Relaxed structures from a DFT study of the gas-phase ligand exchange Ir(CH2CHCH2)(CO)3 + SiH3N(CH3)2 → Ir(N(CH3)2)(CO)3 + SiH3CH2CHCH2

They can include metastable forms and fragments. Learned potentials proposed many of the starting structures.

The products' complex (8 C, 14 H, 1 Ir, 1 N, 3 O and 1 Si atoms, singlet), relaxed in ωB97X-D3(BJ):
28
pbc="F F F"
Ir 1.144 0.727 -0.632
C -1.088 -1.435 -1.343
H -1.696 -0.679 -1.868
H -1.271 -2.38 -1.884
C 0.387 -1.112 -1.498
H 0.724 -1.188 -2.54
C 1.379 -1.414 -0.506
H 2.364 -1.77 -0.823
H 1.054 -1.804 0.461
C 2.285 1.604 0.712
O 2.98 2.115 1.454
C 0.104 2.112 -1.567
O -0.456 2.884 -2.186
C 2.527 0.753 -1.961
O 3.356 0.73 -2.74
C 0.14 0.25 2.165
H -0.688 -0.088 2.816
H 0.918 -0.526 2.191
H 0.556 1.171 2.625
N -0.352 0.455 0.808
C -1.338 1.529 0.847
H -0.89 2.524 1.049
H -1.896 1.58 -0.101
H -2.079 1.336 1.642
Si -1.812 -1.684 0.383
H -0.877 -2.175 1.425
H -2.728 -2.865 0.184
H -2.748 -0.65 0.885
